Simulation summary

Within r²SCAN+rVV10, cubic KAcTe₂ (110) [Fm3̄m] is found to have a surface energy of 0.5 J/m². As measured, Pd (Fm-3m) has a band gap of 0 eV (a metal, no gap). palladium (Pd) (spin-restricted) was studied in DFT-PBE, where its calculated band gap equals 0.0 eV. strontium pyroantimonate weberite was studied in DFT-r2SCAN, where its electronic permittivity by r2SCAN equals 3.70. tetragonal LiCuSe [P4/nmm] was studied in DFT-r2SCAN, where its density equals 4.99 g/cm³, its energy above competing phases equals 79 meV/atom and its cohesive energy equals 3.38 eV/atom.